{"compound": "Sb2Te3", "space_group": "R-3m", "system": "2D sheet, number of layers: 2", "method": "PW91", "computed smallest direct gap [eV]": 0.413}
{"compound": "zinc-blende BrCu(110) surface", "system": "10.1 Å thick layer", "method": "DFT-LDA", "electron affinity [eV]": 4.18}
{"compound": "Co2Fe(11-20) surface", "space_group": "P-6m2", "system": "4.9 Å thick layer", "method": "r²SCAN", "remark": "doubtful: it includes the strain energy of another functional's geometry", "surface energy [J/m²]": 2.08}
{"compound": "K3OS2", "space_group": "P3", "method": "DFT-LDA", "hole mass (harmonic mean over directions) [m_e]": 1.816}
{"compound": "As2In2MoW(100) surface", "space_group": "C2/m", "system": "18.7 Å thick layer", "method": "PET-OMat-S (machine-learned potential)", "surface energy [J/m²]": 0.20}
{"compound": "CNNb2", "space_group": "P4/mmm", "method": "revPBE", "volume [Å³ per atom]": 11.2}
{"compound": "2H-S2W", "system": "substitutional Ga on the W site (Ga_W), +4.5% (0001) epitaxial strain, dopant fraction 1/8", "method": "PBE+D3(BJ)", "lattice constant a [Å]": 3.296, "lattice constant c [Å]": 11.88, "mean distance from the doped site to its 6 nearest neighbours [Å]": 2.483, "change in volume per atom [%]": -0.649}
{"compound": "In2AlP2Sb", "space_group": "I4mm", "method": "GGA-PBEsol", "density of states within about 0.4 eV of the Fermi level [states/eV per atom]": 0.330}